Computed values

Calculations on Na2Li2OS (R-3m) with DFT (PBEsol) yield an effective mass of electrons of 0.38 m₀. Calculations on a 2D form of SrBrI with PBE+D3(BJ) yield an effective mass of electrons of 0.67 m₀.